Q: What does LAK on r²SCAN geometries give for an O atom (bonded to 4 In; 3.71 Å from the defect) at an O vacancy holding one H (charge -1; as H on metal; the missing O was bonded to 2 In and 2 Ga; nearest metals Ga at 2.0 Å, In at 2.1 Å, In at 2.2 Å, Ga at 2.2 Å and In at 3.5 Å) in a-InGaZnO (In:Ga:Zn = 3:2:1) (remark: such values missed their lab check; a learned potential made the glass; metals trap two of the electrons, and in HSE06 such forms are almost never as stable as charge +1)?
A: The electric quadrupole coupling constant C_Q of the O-17 nucleus is 3.26 MHz.

Q: What does LAK on r²SCAN geometries give for an O atom (bonded to 1 In and 2 Ga; 3.91 Å from the defect) at an O vacancy holding one H (charge +1; as H on metal; the missing O was bonded to 2 In and 1 Ga; nearest metals Ga at 1.9 Å, In at 2.1 Å, In at 2.5 Å, Ga at 3.5 Å and In at 3.5 Å) in non-crystalline InGaZnO₄ formed by cooling at 270 kelvin per picosecond (remark: such values missed their lab check; a learned potential made the glass)?
A: The electric quadrupole coupling constant C_Q of the O-17 nucleus is 4.13 MHz.

Q: What does DFT-r2SCAN give for an O atom (bonded to 3 In; 3.37 Å from the defect) at an O vacancy (charge 0; the missing O was bonded to 4 In; nearest metals In at 2.0 Å, In at 2.0 Å, In at 2.5 Å, In at 3.0 Å and Zn at 3.4 Å) in amorphous In-Ga-Zn oxide (In:Ga:Zn = 10:1:1) (remark: such values missed their lab check; a learned potential made the glass; it may ionize in a larger cell)?
A: The electric quadrupole coupling constant C_Q of the O-17 nucleus is 4.79 MHz and the quadrupolar asymmetry is 0.38.

Task: estimate the LAK on r²SCAN geometries result for an O atom (neighbours Ga at 1.86 Å (which has 4 O), Ga at 1.88 Å (4 O), In at 2.08 Å (5 O); 1.87 Å from the defect) at an O vacancy (charge +2; the missing O was bonded to 3 In and 1 Ga; nearest metals Ga at 2.1 Å, In at 2.4 Å, In at 2.6 Å, Ga at 3.2 Å and In at 3.3 Å) in amorphous In-Ga oxide (In:Ga = 2:1) (remark: such values missed their lab check; a learned potential made the glass).
Answer: electric quadrupole coupling constant C_Q of the O-17 nucleus 5.54 MHz and quadrupolar asymmetry 0.17

Task: estimate the DFT-r2SCAN result for an O atom (bonded to 2 Ga and 1 Zn; to 3 Ga and 1 Zn without the defect; 2.08 Å from the defect) at an O vacancy (charge 0; the missing O was bonded to 2 Ga and 1 Zn; nearest metals Ga at 1.3 Å, Ga at 1.7 Å, Zn at 2.3 Å, Ga at 3.1 Å and Zn at 3.1 Å) in amorphous In-Ga-Zn oxide (In:Ga:Zn = 1:3:6) (remark: such values missed their lab check; a learned potential made the glass; the sign means little, as η is near 1).
Answer: electric quadrupole coupling constant C_Q of the O-17 nucleus 2.84 MHz and quadrupolar asymmetry 0.92

Q: What does DFT-r2SCAN give for an O atom (bonded to 2 In and 1 Ga; 3.66 Å from the defect) at interstitial H (charge -1; as H on metal; nearest metals In at 1.9 Å, In at 2.0 Å, Ga at 3.2 Å, Ga at 3.3 Å and In at 3.3 Å) in amorphous In-Ga-Zn oxide (In:Ga:Zn = 2:1:1) (remark: such values missed their lab check; a learned potential made the glass; usually not the lowest form at this charge)?
A: The electric quadrupole coupling constant C_Q of the O-17 nucleus is 4.63 MHz and the quadrupolar asymmetry is 0.34.

Q: What does r²SCAN with semicore states give for an O atom (bonded to 4 In at 2.14 to 2.47 Å) in a-InGaZnO (In:Ga:Zn = 4:1:1) (defect-free, quenched sample 1) (remark: such values missed their lab check; a learned potential made the glass)?
A: The electric quadrupole coupling constant C_Q of the O-17 nucleus is 2.30 MHz.

Task: estimate the LAK on r²SCAN geometries result for an O atom (bonded to 1 In and 3 Zn; 3.69 Å from the defect) at interstitial H (charge -1; as a hydroxyl; nearest metals Zn at 2.4 Å, In at 2.5 Å, Zn at 2.7 Å, Zn at 2.7 Å and In at 2.9 Å) in a-InGaZnO (In:Ga:Zn = 2:1:2) (remark: such values missed their lab check; a learned potential made the glass; metals trap two of the electrons, and in HSE06 such forms are almost never as stable as charge +1; includes a lasting rearrangement of the glass).
Answer: electric quadrupole coupling constant C_Q of the O-17 nucleus -2.24 MHz

Q: What does HSE06 on r²SCAN geometries give for an O atom (bonded to 1 In and 2 Ga; 2.83 Å from the defect) at an O vacancy holding two H (charge 0; as two H on metals; the missing O was bonded to 1 In, 2 Ga and 1 Zn; nearest metals Zn at 1.9 Å, Ga at 2.0 Å, In at 2.2 Å, Ga at 3.0 Å and Ga at 3.2 Å) in a-InGaZnO (In:Ga:Zn = 1:2:1) (remark: such values missed their lab check; a learned potential made the glass; includes a lasting rearrangement of the glass)?
A: The electric quadrupole coupling constant C_Q of the O-17 nucleus is 5.29 MHz.

Q: What does DFT-r2SCAN give for an O atom (bonded to 3 Ga; 3.27 Å from the defect) at interstitial H (charge -1; as a hydroxyl; nearest metals Ga at 2.3 Å, Ga at 2.5 Å, Ga at 2.6 Å, Ga at 2.9 Å and Ga at 3.2 Å) in non-crystalline Ga₂O₃ (remark: such values missed their lab check; a learned potential made the glass; metals trap two of the electrons, and in HSE06 such forms are almost never as stable as charge +1; includes a lasting rearrangement of the glass)?
A: The electric quadrupole coupling constant C_Q of the O-17 nucleus is 5.82 MHz and the quadrupolar asymmetry is 0.28.

Q: What does r²SCAN with semicore states give for an O atom (bonded to 3 In and 1 Ga at 1.81 to 2.29 Å) in a-InGaZnO (In:Ga:Zn = 3:1:1) (defect-free, quenched sample 2) (remark: such values missed their lab check; a learned potential made the glass)?
A: The electric quadrupole coupling constant C_Q of the O-17 nucleus is -3.19 MHz.

Task: estimate the LAK on r²SCAN geometries result for an O atom (bonded to 1 In and 3 Zn; 3.17 Å from the defect) at an O vacancy (charge 0; the missing O was bonded to 3 In and 1 Zn; nearest metals Zn at 1.9 Å, In at 2.1 Å, In at 2.2 Å, In at 2.7 Å and Zn at 3.3 Å) in In-Zn-O in the amorphous phase (In:Zn at. ratio 1:1) (remark: such values missed their lab check; a learned potential made the glass; the structure isn't a minimum in HSE06; it may ionize in a larger cell).
Answer: electric quadrupole coupling constant C_Q of the O-17 nucleus -1.64 MHz

Task: estimate the HSE06 on r²SCAN geometries result for an O atom (bonded to 1 In and 2 Zn; to 2 In and 2 Zn without the defect; 2.56 Å from the defect) at an O vacancy holding two H (charge 0; as two H on metals; the missing O was bonded to 4 In; nearest metals In at 2.3 Å, In at 2.6 Å, In at 2.6 Å, In at 2.8 Å and Zn at 3.0 Å) in In-Zn-O in the amorphous phase (In:Zn at. ratio 1:2) (remark: such values missed their lab check; a learned potential made the glass).
Answer: electric quadrupole coupling constant C_Q of the O-17 nucleus 4.66 MHz

Task: estimate the DFT-r2SCAN result for an O atom (bonded to 2 Ga and 1 Zn; 3.60 Å from the defect) at interstitial H (charge +1; as a hydroxyl; nearest metals Ga at 2.4 Å, Ga at 2.5 Å, Ga at 2.5 Å, Ga at 2.7 Å and In at 3.2 Å) in amorphous In-Ga-Zn oxide (In:Ga:Zn = 1:3:2) (remark: such values missed their lab check; a learned potential made the glass).
Answer: electric quadrupole coupling constant C_Q of the O-17 nucleus 4.10 MHz and quadrupolar asymmetry 0.64

Q: What does LAK on r²SCAN geometries give for an O atom (bonded to 1 In and 2 Ga; 2.79 Å from the defect) at an O vacancy holding two H (charge 0; as two H on metals; the missing O was bonded to 1 In and 3 Ga; nearest metals Ga at 2.1 Å, Ga at 2.1 Å, In at 2.3 Å, Ga at 2.8 Å and In at 3.5 Å) in In-Ga-O in the amorphous phase (In:Ga at. ratio 1:5) (remark: such values missed their lab check; a learned potential made the glass)?
A: The electric quadrupole coupling constant C_Q of the O-17 nucleus is 5.24 MHz.

Task: estimate the LAK on r²SCAN geometries result for an O atom (bonded to 1 In and 3 Zn; 3.15 Å from the defect) at interstitial H (charge -1; as H on metal; nearest metals Zn at 1.6 Å, Zn at 1.7 Å, Zn at 2.4 Å, Zn at 2.6 Å and Zn at 3.1 Å) in In-Zn-O in the amorphous phase (In:Zn at. ratio 1:5) (remark: such values missed their lab check; a learned potential made the glass; usually not the lowest form at this charge).
Answer: electric quadrupole coupling constant C_Q of the O-17 nucleus 2.12 MHz

Task: estimate the HSE06 on r²SCAN geometries result for an O atom (bonded to 2 In and 2 Zn at 1.94 to 2.26 Å) in a-InGaZnO (In:Ga:Zn = 5:1:3) (defect-free, quenched sample 4) (remark: such values missed their lab check; a learned potential made the glass).
Answer: electric quadrupole coupling constant C_Q of the O-17 nucleus -0.86 MHz

Q: What does HSE06 on r²SCAN geometries give for an O atom (bonded to 1 Ga and 2 Zn at 1.86 to 1.94 Å) in a-InGaZnO (In:Ga:Zn = 3:1:2) (defect-free, quenched sample 5) (remark: such values missed their lab check; a learned potential made the glass)?
A: The electric quadrupole coupling constant C_Q of the O-17 nucleus is 5.28 MHz.

Q: What does LAK on r²SCAN geometries give for an O atom (bonded to 4 In; 3.37 Å from the defect) at interstitial H (charge +1; as a hydroxyl; nearest metals In at 2.5 Å, In at 2.6 Å, In at 2.7 Å, In at 2.9 Å and In at 3.0 Å) in In-Zn-O in the amorphous phase (In:Zn at. ratio 5:1) (remark: such values missed their lab check; a learned potential made the glass)?
A: The electric quadrupole coupling constant C_Q of the O-17 nucleus is -1.82 MHz.

Task: estimate the LAK on r²SCAN geometries result for an O atom (bonded to 1 In and 3 Zn; 2.85 Å from the defect) at interstitial H (charge +1; as a hydroxyl; nearest metals Zn at 2.3 Å, In at 2.7 Å, Zn at 2.7 Å, Zn at 2.8 Å and In at 2.8 Å) in amorphous In-Zn oxide (In:Zn = 1:3) (remark: such values missed their lab check; a learned potential made the glass).
Answer: electric quadrupole coupling constant C_Q of the O-17 nucleus -3.33 MHz

Q: What does HSE06 on r²SCAN geometries give for an O atom (bonded to 2 In and 2 Zn; 3.73 Å from the defect) at an O vacancy (charge +2; the missing O was bonded to 1 In and 3 Zn; nearest metals Zn at 1.8 Å, Zn at 2.4 Å, Zn at 2.5 Å, Zn at 2.9 Å and In at 3.2 Å) in a-InGaZnO (In:Ga:Zn = 5:1:6) (remark: such values missed their lab check; a learned potential made the glass)?
A: The electric quadrupole coupling constant C_Q of the O-17 nucleus is -2.37 MHz.

Q: What does DFT-r2SCAN give for an O atom (bonded to 1 In, 2 Ga and 1 Zn; 3.00 Å from the defect) at an O vacancy (charge +2; the missing O was bonded to 1 In, 1 Ga and 1 Zn; nearest metals Zn at 2.0 Å, Ga at 2.5 Å, In at 2.5 Å, Zn at 3.2 Å and Ga at 3.6 Å) in a-InGaZnO (In:Ga:Zn = 4:2:3) (remark: such values missed their lab check; a learned potential made the glass)?
A: The electric quadrupole coupling constant C_Q of the O-17 nucleus is -3.14 MHz and the quadrupolar asymmetry is 0.07.

Task: estimate the LAK on r²SCAN geometries result for an O atom (bonded to 3 In and 1 Zn; 2.80 Å from the defect) at an O vacancy holding one H (charge +1; as H on metal; the missing O was bonded to 2 In and 1 Zn; nearest metals Zn at 1.8 Å, In at 2.0 Å, In at 2.3 Å, In at 3.3 Å and Zn at 3.5 Å) in amorphous In-Ga-Zn oxide (In:Ga:Zn = 2:1:3) (remark: such values missed their lab check; a learned potential made the glass).
Answer: electric quadrupole coupling constant C_Q of the O-17 nucleus 1.67 MHz

Task: estimate the HSE06 on r²SCAN geometries result for an O atom (bonded to 3 In at 2.10 to 2.16 Å) in In-Ga-O in the amorphous phase (In:Ga at. ratio 3:1) (defect-free, quenched sample 1) (remark: such values missed their lab check; a learned potential made the glass).
Answer: electric quadrupole coupling constant C_Q of the O-17 nucleus 5.45 MHz